1. a-La0.49Al0.23Zr0.16Sc0.12O1.58: r²SCAN+rVV10 (remark: a learned potential made the glass) density 5.383 g/cm³, Young's modulus 102 GPa, mean coordination of the cations 6.08, mean bond length 2.274 Å, formation energy -3.63 eV/atom
2. amorphous Ta73Ba27 oxide: r²SCAN+rVV10 (remark: a learned potential made the glass) density 7.194 g/cm³, Young's modulus 73.8 GPa, mean coordination of the cations 6.42, mean bond length 2.270 Å, formation energy -3.17 eV/atom
3. a-Zn0.59In0.41O1.2: r²SCAN+rVV10 (remark: a learned potential made the glass) density 6.164 g/cm³, Young's modulus 99.6 GPa, mean coordination of the cations 4.70, mean bond length 2.064 Å, formation energy -1.63 eV/atom
4. a-SiAlOxNy (Si:Al = 72:28, O:N = 80:20): r²SCAN+rVV10 (remark: a learned potential made the glass) density 2.653 g/cm³, Young's modulus 119 GPa, mean coordination of the cations 4.04, mean bond length 1.695 Å, formation energy -2.57 eV/atom
5. a-Si0.5Ge0.29Al0.21O1.895: r²SCAN+rVV10 (remark: a learned potential made the glass) density 2.758 g/cm³, Young's modulus 60.0 GPa, mean coordination of the cations 4.06, mean bond length 1.689 Å, formation energy -2.61 eV/atom
6. a-Si0.51Al0.37P0.12O1.875: r²SCAN+rVV10 (remark: a learned potential made the glass) density 2.429 g/cm³, Young's modulus 73.5 GPa, mean coordination of the cations 4.08, mean bond length 1.666 Å, formation energy -2.94 eV/atom
7. a-Si0.65B0.2Mg0.15O1.75: r²SCAN+rVV10 (remark: a learned potential made the glass) density 2.267 g/cm³, Young's modulus 57.1 GPa, mean coordination of the cations 3.85, mean bond length 1.645 Å, formation energy -2.87 eV/atom
8. a-Ta0.5Ba0.3Al0.2O1.85: r²SCAN+rVV10 (remark: a learned potential made the glass) density 6.335 g/cm³, Young's modulus 69.0 GPa, mean coordination of the cations 6.04, mean bond length 2.274 Å, formation energy -3.20 eV/atom
9. amorphous Ni60Mo26Ta14: r²SCAN (remark: a learned potential made the glass) density 10.98 g/cm³, mean bond length 2.638 Å, formation energy 0.0168 eV/atom
10. amorphous Pb40Bi35Ga25 oxide: r²SCAN+rVV10 (remark: a learned potential made the glass) density 7.751 g/cm³, Young's modulus 39.2 GPa, mean coordination of the cations 4.37, mean bond length 2.201 Å, formation energy -1.44 eV/atom
11. a-As0.44S0.56: a learned potential density 3.063 g/cm³, number density 36.22 atoms/nm³, mean coordination 2.442
12. a-HfBaOxNy (Hf:Ba = 61:39, O:N = 56:44): r²SCAN+rVV10 (remark: a learned potential made the glass) density 7.594 g/cm³, Young's modulus 75.9 GPa, mean coordination of the cations 5.60, mean bond length 2.391 Å, formation energy -2.60 eV/atom